First-principles data

r²SCAN with HSE06 band edges gives a Li-site vacancy in lithium metagermanate in Cmc21 (remark: further charges may be stable) a zero phonon line (electron capture at charge 0) of 3.51 eV, a relaxation energy (electron capture at charge 0) of 1.13 eV, a mean phonon energy (electron capture at charge 0) of 71 meV, a lower bound on the Huang Rhys factor (electron capture at charge 0) of 15.8, a classical barrier to nonradiative capture (electron capture at charge 0) of 1.26 eV and an emission peak if radiative (electron capture at charge 0) of 2.39 eV.

r²SCAN+U gives a random alloy of Ni0.75Zn0.25CO3 in R-3c a mixing energy of 0.6 meV/atom, an interaction parameter of 0.015 eV per shared site, a net spin moment of 0.00 μB/atom, a density of 4.40 g/cm³ and a volume above Vegard's law of 0.0 %.